DFT results

[DFT (PBEsol)] AlB5N6 in C2, (100) surface plane, 11.9 Å slab (remark: doubtful: the cell isn't fully relaxed): ionization potential (IP) = 6.9 eV